{"compound": "non-crystalline InGaZnO4", "system": "O atom (bonded to 2 Ga and 2 Zn; 2.75 Å from the defect) at an O vacancy holding two H (charge +2; as one H on metal and a hydroxyl; the missing O was bonded to 2 Ga and 1 Zn; nearest metals Ga at 2.0 Å, Zn at 2.1 Å, Ga at 2.5 Å, Ga at 3.1 Å and In at 3.4 Å)", "method": "r2SCAN", "remark": "not checked against measurements; a learned potential made the glass; without the cell's charged background, about 0.2 eV higher per unit of positive charge; with the core hole its sign may differ", "O 1s binding energy shift in the initial-state approximation, relative to the O mean in the pristine film [eV]": 1.08, "initial-state contribution to the O 1s binding energy shift, referenced to the same atom with no defect present [eV]": 0.48}
{"compound": "amorphous In-Ga-Zn oxide (In:Ga:Zn = 3:1:2)", "system": "O atom (bonded to 1 In and 2 Ga; 2.84 Å from the defect) at interstitial H (charge +1; as a hydroxyl; nearest metals Zn at 2.2 Å, Ga at 2.5 Å, In at 2.6 Å, In at 2.9 Å and In at 2.9 Å)", "method": "r2SCAN", "remark": "not checked against measurements; a learned potential made the glass; without the cell's charged background, about 0.2 eV higher per unit of positive charge; with the core hole its sign may differ", "O 1s binding energy shift in the initial-state approximation, relative to the O mean in the pristine film [eV]": 0.19, "initial-state contribution to the O 1s binding energy shift, referenced to the same atom with no defect present [eV]": 0.06}
{"compound": "amorphous In-Ga-Zn oxide (In:Ga:Zn = 4:2:3)", "system": "O atom (bonded to 1 In, 1 Ga and 2 Zn; 3.42 Å from the defect) at an O vacancy (charge +2; the missing O was bonded to 2 In and 2 Ga; nearest metals Ga at 2.3 Å, In at 2.3 Å, Ga at 2.6 Å, In at 2.6 Å and In at 3.4 Å)", "method": "r2SCAN", "remark": "not checked against measurements; a learned potential made the glass; without the cell's charged background, about 0.2 eV higher per unit of positive charge; with the core hole its sign may differ", "O 1s binding energy shift in the initial-state approximation, relative to the O mean in the pristine film [eV]": 0.95, "initial-state contribution to the O 1s binding energy shift, referenced to the same atom with no defect present [eV]": 0.06}
{"compound": "amorphous 4:1:1 indium-gallium-zinc oxide", "system": "O atom (bonded to 3 In; 2.92 Å from the defect) at interstitial H (charge +1; as a hydroxyl; nearest metals Ga at 2.4 Å, In at 2.6 Å, In at 2.6 Å, In at 2.9 Å and Ga at 3.2 Å)", "method": "r2SCAN", "remark": "not checked against measurements; a learned potential made the glass; without the cell's charged background, about 0.2 eV higher per unit of positive charge; with the core hole its sign may differ", "O 1s binding energy shift in the initial-state approximation, relative to the O mean in the pristine film [eV]": -0.35, "initial-state contribution to the O 1s binding energy shift, referenced to the same atom with no defect present [eV]": 0.01}
{"compound": "amorphous 1:1:2 indium-gallium-zinc oxide", "system": "O atom (bonded to 2 Ga and 1 Zn; 2.88 Å from the defect) at interstitial H (charge -1; as a hydroxyl; nearest metals Zn at 2.4 Å, Zn at 2.5 Å, Zn at 2.6 Å, In at 2.8 Å and Zn at 3.1 Å)", "method": "r2SCAN", "remark": "not checked against measurements; a learned potential made the glass; it may ionize in a larger cell; metals trap two of the electrons, and in HSE06 such forms are almost never as stable as charge +1; without the cell's charged background, about 0.2 eV higher per unit of positive charge; with the core hole its sign may differ", "O 1s binding energy shift in the initial-state approximation, relative to the O mean in the pristine film [eV]": -0.27, "initial-state contribution to the O 1s binding energy shift, referenced to the same atom with no defect present [eV]": -0.20}